Calculated properties

amorphous Ru70Ta30 with one Ru atom replaced by Pd, averaged over sites by r2SCAN (remark: not checked against measurements; a learned potential made the glass; sites were chosen for an easy hop of the host's atom) => attractive interaction energy with a neighbouring Ru vacancy (negative if repulsive) 0.20 eV, E_m into a neighbouring V_Ru 0.29 eV